DFT results

With PBEsol, we obtain for $\mathrm{W_{Ti}}$ (14-fold site) in tetragonal ordered TiNiCuIn$_{0.5}$Al$_{0.5}$ (space group P-4m2, No. 115) (1 out of 8) a substitution energy of 1.91 eV.